Lu3Co (Pnma): theory against experiment

### Band gap
| source | value | notes |
|---|---|---|
| DFT (r2SCAN) | 0.00 eV | calculated |
| lab | 0 eV | a metal, no gap |